First-principles data

HfPbSi$_2$O$_8$ (Pmma); r2SCAN; high-frequency dielectric constant ε$_∞$ (r2SCAN): 4.16
ilmenite NaBiO3 (R-3); r2SCAN; high-frequency dielectric constant ε$_∞$ (r2SCAN): 4.01
AlScMg$_2$O$_5$ (P6$_3$/mmc); r2SCAN; high-frequency dielectric constant ε$_∞$ (r2SCAN): 3.25
In$_2$CaO$_4$ (Fd$\bar{3}$m); r2SCAN; high-frequency dielectric constant ε$_∞$ (r2SCAN): 3.72
MgLi$_2$O$_2$ (P$\bar{3}$m1); r2SCAN; high-frequency dielectric constant ε$_∞$ (r2SCAN): 2.88
Al$_4$B$_6$O$_{15}$ (R3); r2SCAN; high-frequency dielectric constant ε$_∞$ (r2SCAN): 2.58
Sc$_2$Sr$_3$O$_5$Br$_2$ (I4/mmm); r2SCAN; high-frequency dielectric constant ε$_∞$ (r2SCAN): 3.82
CsLiWO4 (C2221); r2SCAN; high-frequency dielectric constant ε$_∞$ (r2SCAN): 2.44